{"formula": "reaction AlCpCl* → Al(Cp)* + Cl* on Al-terminated γ-TiAl(110)", "xc": "harmonic transition-state theory on r²SCAN+rVV10//rev-vdW-DF2", "remark": "the same calculation in rev-vdW-DF2 missed its lab check on barriers; the slab's lower magnetic state isn't used", "log10 of the forward rate constant in s⁻¹ (200 °C)": 9.4, "log10 of the forward rate constant in s⁻¹ (300 °C)": 10.0, "log10 of the forward rate constant in s⁻¹ (400 °C)": 10.4, "log10 of the backward rate constant in s⁻¹ (300 °C, per site at unit coverages)": 11.4}
{"formula": "reaction cyclo[CH(SiH)CHCHCHCH]* → (Cp)* + SiH* on Ni/Si-terminated NiSi(010) (axes b < a < c)", "xc": "harmonic transition-state theory on optB88-vdW//rev-vdW-DF2", "remark": "the same calculation in rev-vdW-DF2 missed its lab check on barriers", "log10 of the forward rate constant in s⁻¹ (200 °C)": 6.8, "log10 of the forward rate constant in s⁻¹ (300 °C)": 8.0, "log10 of the forward rate constant in s⁻¹ (400 °C)": 8.9, "log10 of the backward rate constant in s⁻¹ (300 °C, per site at unit coverages)": 6.1}
{"formula": "the reaction Ru(C2H5)Cp(CO)2* + H* → Ru(C2H5)(CO)2* + CpH* on Ru(0001) precovered with 7.5 H per nm²", "case": "1.59 nm² cell", "xc": "harmonic transition-state theory on r²SCAN+rVV10//rev-vdW-DF2", "remark": "the same calculation in rev-vdW-DF2 missed its lab check on clean surfaces' barriers; a lower path, on which other bonds change too, may exist; DFT didn't follow the whole path; may be too fast, as any rise to the separated fragments isn't counted", "log10 of the forward rate constant in s⁻¹ (200 °C, per site at unit coverages)": -3.1, "log10 of the forward rate constant in s⁻¹ (300 °C, per site at unit coverages)": -0.2, "log10 of the forward rate constant in s⁻¹ (400 °C, per site at unit coverages)": 1.9}
{"formula": "CO2* → CO* + O* on the N-terminated ε-TaN(10-11) surface", "xc": "harmonic transition-state theory on r²SCAN+rVV10//rev-vdW-DF2", "remark": "the same calculation in rev-vdW-DF2 missed its lab check on barriers", "log10 of the forward rate constant in s⁻¹ (200 °C)": 11.7, "log10 of the forward rate constant in s⁻¹ (300 °C)": 12.0, "log10 of the forward rate constant in s⁻¹ (400 °C)": 12.2, "log10 of the backward rate constant in s⁻¹ (300 °C, per site at unit coverages)": 3.6, "log10 of the reaction probability per collision from the gas (300 °C)": 0.0}
{"formula": "the reaction AlCpI2* → AlI2* + (Cp)* on Al/Co-terminated CoAl(110)", "xc": "harmonic transition-state theory on RPBE//rev-vdW-DF2", "remark": "a bond is so stretched that an adsorbate may be little more than its pieces; close to its periodic image, so may depend on the cell's size; the barrier may be far too high, as the path may not begin at the reactant's lowest pose; only an estimate, as no saddle converged", "log10 of the forward rate constant in s⁻¹ (200 °C)": 8.7, "log10 of the forward rate constant in s⁻¹ (300 °C)": 9.6, "log10 of the forward rate constant in s⁻¹ (400 °C)": 10.1}
{"formula": "the reaction CH2CO* → CH2* + CO* on W(110)", "xc": "harmonic transition-state theory on optB88-vdW//rev-vdW-DF2", "remark": "the same calculation in rev-vdW-DF2 missed its lab check on barriers", "log10 of the forward rate constant in s⁻¹ (200 °C)": 5.2, "log10 of the forward rate constant in s⁻¹ (300 °C)": 6.6, "log10 of the forward rate constant in s⁻¹ (400 °C)": 7.6, "log10 of the backward rate constant in s⁻¹ (300 °C, per site at unit coverages)": 4.4, "log10 of the reaction probability per collision from the gas (300 °C)": 0.0}
{"formula": "reaction TiCp(NH)Cl* → TiCpNCl* + H* on N/Ti-terminated TiN(100)", "xc": "harmonic transition-state theory on rev-vdW-DF2", "remark": "this method missed its lab check on barriers", "log10 of the forward rate constant in s⁻¹ (200 °C)": -1.8, "log10 of the forward rate constant in s⁻¹ (300 °C)": 0.7, "log10 of the forward rate constant in s⁻¹ (400 °C)": 2.5, "log10 of the backward rate constant in s⁻¹ (300 °C, per site at unit coverages)": 8.4}
{"formula": "formation of C5H5* and SiCl* from cyclo[CH(SiCl)CHCHCHCH]* on silicon-terminated TiSi(210) (axis convention b < c < a)", "xc": "harmonic transition-state theory on rev-vdW-DF2", "remark": "this method missed its lab check on barriers; the saddle has no imaginary mode on a rigid slab", "log10 of the forward rate constant in s⁻¹ (200 °C)": 8.3, "log10 of the forward rate constant in s⁻¹ (300 °C)": 8.9, "log10 of the forward rate constant in s⁻¹ (400 °C)": 9.4, "log10 of the backward rate constant in s⁻¹ (300 °C, per site at unit coverages)": 7.2}